DFT results

According to r2SCAN meta-GGA, TaSi2 (tantalum disilicide) (#180) (C40-type structure, fully relaxed shear deformation in the (0001)[01-10] system) has a distance between the Si-Si neighbours that the load stretches most (at 0% shear strain) of 2.547 Å, a distance between the Si-Si neighbours that the load stretches most (at 1.4% shear strain) of 2.553 Å, a distance between the Si-Si neighbours that the load stretches most (at 3.5% shear strain) of 2.564 Å, a distance between the Si-Si neighbours that the load stretches most (at 7% shear strain) of 2.586 Å, a distance between the Si-Si neighbours that the load stretches most (at 10.5% shear strain) of 2.617 Å and a distance between the Si-Si neighbours that the load stretches most (at 14% shear strain) of 2.654 Å.
According to r2SCAN meta-GGA, Hf0.5Zr0.5O2 in the polar orthorhombic Pca2_1 structure with Gd replacing 6.25% and Ti replacing 3.12% of the cations, charge-balanced by vacancies on 1.56% of the O sites (no applied stress, random alloy modelled by one Zr15Hf14Gd2TiO63 SQS, single-domain, axis convention: 1 the longest axis, 3 parallel to P on the fluorite-referenced branch) (remark: not checked against measurements) has an elastic constant C11 of 323 GPa, an elastic constant C22 of 380 GPa, an elastic constant C33 of 382 GPa, an elastic constant C23 of 125 GPa, an elastic constant C13 of 100 GPa and an elastic constant C12 of 127 GPa.
According to r2SCAN+rVV10//rev-vdW-DF2, the reaction CH3OH* → CH3* + OH* on Rh(111) precovered with 1.3 acac per nm² (1.57 nm² cell, acac: acetylacetonate) (remark: not checked against measurements; the slab's lower magnetic state isn't used) has a reaction energy (each species adsorbed separately) of -0.25 eV.
According to HSE06 hybrid DFT, Be on Ga's site next to O on N's site in wurtzite GaN (P63mc) (in its lowest form at each charge) (remark: not checked against measurements) has a change in formation energy at a hydrostatic volume change of -1.5% (charge 0) of -117 meV, a change in formation energy at a hydrostatic volume change of +1.5% (charge 0) of 104 meV, a change in formation energy at -2% biaxial strain in the (001) plane (charge 0) of -377 meV, a change in formation energy at +2% biaxial strain in the (001) plane (charge 0) of 325 meV, a change in formation energy at -1% strain under uniaxial stress along [100] (charge 0) of -61 meV and a change in formation energy at +1% strain under uniaxial stress along [100] (charge 0) of 58 meV.